Calculated properties

With WC, we obtain for Fe<sub>4</sub>AlSi<sub>3</sub> (iron aluminum silicide) in P4/mmm a calculated band gap of 0.00 eV.
With HSE06, we obtain for CoAlCl6 in C2/m a calculated band gap of 3.47 eV.